Calculated properties

At the rev-vdW-DF2 level, an ordered monolayer of the amine C12H27N (R-NH2 → RNH2*, R = dodecyl) on clean (111) facet of Cu2O (packing density 4.84 molecules/nm², 3 per supercell) (remark: a non-stoichiometric surface may be more stable; not every molecule is bonded to the surface; includes a rearrangement of the surface) shows a number of gauche defects in the chains of 0 per cell, a number of adsorbate–surface bonds averaged over the molecules of 0.67 per molecule and an average adsorbate–substrate bond length d(N–Cu) of 1.94 Å.